DFT results

r²SCAN ΔSCF on r²SCAN+rVV10 geometries predicts that a surface N atom (bonded to 2 H and Si, and to Cr of the adsorbate; donating an H bond to N; level with the adsorbate-free surface's top heavy atom) beside the adsorbed product of the step Cr(CO)6 → Cr(CO)5* + CO on β-Si3N4(0001) with 6.0 NH2 and 6.0 NH per nm² (coverage 0.67 per nm²) (remark: its lab check passed, but had no case like this; the product may have lower forms) has a N 1s binding energy (referenced to the vacuum level of the adsorbate-free surface, calibrated to one measured line) of 402.38 eV, a N 1s core-level shift with respect to the substrate line of 1.96 eV, an initial-state component of the N 1s binding energy shift with respect to the substrate line of 1.51 eV and a final-state (screening) contribution to the N 1s binding energy shift from the substrate line of 0.45 eV. r²SCAN ΔSCF on r²SCAN+rVV10 geometries predicts that an N atom (bonded to N and O) of intact adsorbed N2O on bare monoclinic HfO2(001) (coverage 0.95 per nm²) (remark: its lab check passed, but had no case like this; the surface is metastable, as it has a lower form; less sure, as electrons probably drifted into a level that the hole pulls down) has a N 1s binding energy (referenced to the vacuum level of the adsorbate-free surface, calibrated to one measured line) of 407.08 eV. RPBE ΔSCF on r²SCAN+rVV10 geometries gives a surface N atom (bonded to 5 Ti, and to B of the adsorbate; 0.1 Å below the adsorbate-free surface's top heavy atom) beside the adsorbed product of the step BH3 → BH2* + H* on clean TiN(100) (coverage 0.86 per nm²) (remark: its lab check passed, but had no case like this; the product may have lower forms) a N 1s binding energy (referenced to the Fermi level, calibrated to one measured line) of 397.79 eV and a N 1s core-level shift with respect to the substrate line of 0.57 eV. HSE06 ΔSCF on r²SCAN+rVV10 geometries predicts that an N atom (in a molecule with no bond to the surface; bonded to 2 C and Hf; accepting an H bond from O; one of 4 alike) of intact adsorbed Hf(NEtMe)4 on hydroxylated α-Al2O3(0001) termination with 15.3 μ-OH/nm² (coverage 0.73 per nm²) (remark: its lab check passed, but had no case like this) has a N 1s binding energy (referenced to the vacuum level of the adsorbate-free surface, calibrated to one measured line) of 402.27 eV.